Calculated properties

* a-SiO2 slab with a surface OH concentration of 4.1 per nm², reaction O-H* + SiI4 → O-SiI3* + HI (first ligand exchange), cell area 1.45 nm²: transition-state theory on r2SCAN+rVV10 (remark: this method missed its lab check on barriers; one patch of a glass that a learned potential made) base-10 logarithm of the forward reaction rate constant (s⁻¹) from the adsorbed complex at 300 °C 1.5, base-10 logarithm of the forward reaction rate constant (s⁻¹) from the adsorbed complex at 400 °C 3.1
* Si0.5Ge0.5(100)-(2×1), with one Cl on each dimer atom, etch step (*Si)SiCl3 → *SiCl + SiCl2(g) (SiCl2 leaving; once the site has reacted with 2 HCl), at the Si that starts bonded to Cl at 2.04, Cl at 2.04, Cl at 2.04 and Si at 2.38 Å, whose 2.04 Å bond breaks, whose 2.38 Å bond breaks, 1.22 nm² cell: transition-state theory on RPBE//r2SCAN+rVV10 (remark: r2SCAN+rVV10 missed its lab check on barriers; includes the strain of a crowded layer; one random arrangement of the alloy) log10(k/s⁻¹) for barrier crossing at 25 °C -9.7, log10(k/s⁻¹) for barrier crossing at 250 °C 0.2, log10(k/s⁻¹) for barrier crossing at 600 °C 5.4
* (0001) face of β-Si3N4 bearing 6.0 NH2 and 6.0 NH per 100 Å², reaction Ta-N-H* + BCl3 → Ta-N-BCl2* + HCl (next cycle's ligand exchange; following N-H* + TaCl5 → N-TaCl4* + HCl and then N-TaCl4* + NH3 → N-TaCl3(NH2)* + HCl and then N-TaCl3(NH2)* + NH3 → N-TaCl2(NH2)2* + HCl and then N-TaCl2(NH2)2* + NH3 → N-TaCl(NH2)3* + HCl and then N-TaCl(NH2)3* + NH3 → N-Ta(NH2)4* + HCl; the grafted Ta is bonded to one NH of the surface), cell area 1.50 nm²: transition-state theory on rev-vdW-DF2//r2SCAN+rVV10 (remark: r2SCAN+rVV10 missed its lab check on barriers; the products lie above the transition state) base-10 logarithm of the forward reaction rate constant (s⁻¹) from the adsorbed complex at 100 °C 1.2, base-10 logarithm of the forward reaction rate constant (s⁻¹) from the adsorbed complex at 200 °C 3.6, base-10 logarithm of the forward reaction rate constant (s⁻¹) from the adsorbed complex at 300 °C 5.2, base-10 logarithm of the forward reaction rate constant (s⁻¹) from the adsorbed complex at 400 °C 6.3
* otherwise bare GaSb(110), reaction Ga(C2H5)2* → GaC2H5* + H* + C2H4(g) (β-hydride elimination; the group's β H atom goes to a surface Ga atom that is three or more bonds from its site) at two bonded surface atoms (Ga-H and Sb-Ga(C2H5)2), 1.58 nm² supercell: transition-state theory on ωB97M-V//r2SCAN+rVV10 (remark: not checked against measurements) log10 of the rate constant in s⁻¹ at 400 °C 1.3, log10 of the rate constant in s⁻¹ at 550 °C 3.4, log10 of the rate constant in s⁻¹ at 700 °C 4.9
* Ge(110), with one H on each top Ge atom, etch step (*Ge)(*GeH)2GeH + HF(g) + H2O(g) → (*GeH)2GeHF + *GeH + H2O(g) (HF breaking the Ge-Ge back bond, with H2O as the proton's relay), 1.36 nm² cell: transition-state theory on RPBE//r2SCAN+rVV10 (remark: r2SCAN+rVV10 missed its lab check on barriers; this method's largest rise lies between other states) log10 k (k in s⁻¹, reaction from the adsorbed state, 25 °C) -19.0, log10 k (k in s⁻¹, reaction from the adsorbed state, 250 °C) -6.6
* clean InAs(111)B-(2×2) surface, reaction PH2C(CH3)3(g) → PHC(CH3)3* + H* (dissociative adsorption) at two atoms of one trimer (bare As and bare As), 1.92 nm² supercell: transition-state theory on HSE06-D3(BJ)//r2SCAN+rVV10 (remark: r2SCAN+rVV10 missed its lab check on barriers; a lower path may exist) log10 of the surface reaction rate constant in s⁻¹, starting from the adsorbed state, at 400 °C 2.5, log10 of the surface reaction rate constant in s⁻¹, starting from the adsorbed state, at 550 °C 4.5, log10 of the surface reaction rate constant in s⁻¹, starting from the adsorbed state, at 700 °C 5.8
* AlN(10-10) surface terminated by one NH2 per top-layer Al and one H per top-layer N, reaction N-H* + N-Ta(NH2)4* → (N)2Ta(NH2)3* + NH3 (condensation; following N-H* + TaCl5 → N-TaCl4* + HCl and then N-TaCl4* + NH3 → N-TaCl3(NH2)* + HCl and then N-TaCl3(NH2)* + NH3 → N-TaCl2(NH2)2* + HCl and then N-TaCl2(NH2)2* + NH3 → N-TaCl(NH2)3* + HCl and then N-TaCl(NH2)3* + NH3 → N-Ta(NH2)4* + HCl; the grafted Ta is bonded to one N of the surface), 0.93 nm² supercell: transition-state theory on r2SCAN+rVV10 (remark: not checked against measurements; a surface group had already gained or lost an atom, unlike in the equation; the products lie above the transition state; the starting fragment isn't quite the equation's) base-10 logarithm of the rate constant (s⁻¹) at 100 °C, with an intermediate as the initial state 6.7, base-10 logarithm of the rate constant (s⁻¹) at 200 °C, with an intermediate as the initial state 8.0, base-10 logarithm of the rate constant (s⁻¹) at 300 °C, with an intermediate as the initial state 8.8, base-10 logarithm of the rate constant (s⁻¹) at 400 °C, with an intermediate as the initial state 9.4
* otherwise bare GaAs(110), reaction CH3* + H* → CH4(g) (recombinative desorption) at two bonded surface atoms (Ga-CH3 and N-H), 1.35 nm² supercell: transition-state theory on ωB97M-V//r2SCAN+rVV10 (remark: r2SCAN+rVV10 missed its lab check on barriers) log10 of the rate constant in s⁻¹ at 400 °C -2.8, log10 of the rate constant in s⁻¹ at 550 °C 0.1, log10 of the rate constant in s⁻¹ at 700 °C 2.1
* clean GaAs(111)B-2×2, reaction AsH2C(CH3)3(g) → AsHC(CH3)3* + H* (dissociative adsorption) at two atoms of one trimer (bare As and bare As), 1.66 nm² cell: transition-state theory on r2SCAN+rVV10 (remark: this method missed its lab check on barriers) log10 of the surface reaction rate constant in s⁻¹, starting from the adsorbed state, at 400 °C -1.5, log10 of the surface reaction rate constant in s⁻¹, starting from the adsorbed state, at 550 °C 1.0, log10 of the surface reaction rate constant in s⁻¹, starting from the adsorbed state, at 700 °C 2.8
* hydroxylated α-Al2O3(0001), with 15.3 bridging OH per nm², reaction O-H* + O-Ta(OH)4* → (O)2Ta(OH)3* + H2O (condensation; following O-H* + TaCl5 → O-TaCl4* + HCl and then O-TaCl4* + H2O → O-TaCl3(OH)* + HCl and then O-TaCl3(OH)* + H2O → O-TaCl2(OH)2* + HCl and then O-TaCl2(OH)2* + H2O → O-TaCl(OH)3* + HCl and then O-TaCl(OH)3* + H2O → O-Ta(OH)4* + HCl; the grafted Ta is bonded to one O and two OH of the surface), 1.37 nm² cell: transition-state theory on RPBE//r2SCAN+rVV10 (remark: not checked against measurements) log₁₀(k/s⁻¹) for barrier crossing at 100 °C 6.6, log₁₀(k/s⁻¹) for barrier crossing at 200 °C 7.9, log₁₀(k/s⁻¹) for barrier crossing at 300 °C 8.8, log₁₀(k/s⁻¹) for barrier crossing at 400 °C 9.4
* wurtzite ZnO(10-10) with a hydroxylated surface: terminal OH 3.0 nm⁻², bridging OH 3.0 nm⁻², H2O 3.0 nm⁻², reaction O-H* + ZnEt2 → O-ZnEt* + C2H6 (first ligand exchange), 1.34 nm² supercell: transition-state theory on ωB97M-V//r2SCAN+rVV10 (remark: r2SCAN+rVV10 missed its lab check on barriers) log10 of the surface reaction rate constant in s⁻¹, starting from the adsorbed state, at 100 °C 6.2, log10 of the surface reaction rate constant in s⁻¹, starting from the adsorbed state, at 200 °C 7.7, log10 of the surface reaction rate constant in s⁻¹, starting from the adsorbed state, at 300 °C 8.7, log10 of the surface reaction rate constant in s⁻¹, starting from the adsorbed state, at 400 °C 9.4
* (2×1) Si(100) with F on every dimer atom, one each, etch step (*Si)2(*SiF)SiF + HF(g) → (*Si)2SiF2 + *SiHF (HF breaking the Si-Si dimer bond), 1.18 nm² supercell: transition-state theory on HSE06-D3(BJ)//r2SCAN+rVV10 (remark: r2SCAN+rVV10 missed its lab check on barriers) log10 of the surface reaction rate constant in s⁻¹ at 25 °C, from the adsorbed state -13.2, log10 of the surface reaction rate constant in s⁻¹ at 250 °C, from the adsorbed state -2.2, log10 of the surface reaction rate constant in s⁻¹ at 600 °C, from the adsorbed state 3.7